Calculations on Bi at the Σ7 (321)[-111] symmetric tilt grain boundary in fcc Cu (one solute atom per 0.96 nm²) with r²SCAN (remark: not checked against measurements) yield a surface binding energy of the solute relative to a substitutional site in bulk Cu, negative for binding, at the most stable site on either fracture surface of -3.26 eV.
With rev-vdW-DF2, we obtain for an ordered monolayer of the sulfonic acid C6H6O3S (R-SO3H → RSO3* + H*, R = phenyl, H* on a surface anion) on bare m-HfO2(001) surface (remark: this kind of calculation missed its lab check; at one density or more, includes a rearrangement of the surface) a surface coverage giving the lowest energy per molecule, out of 2.53 and 3.79 of 2.53 molecules/nm².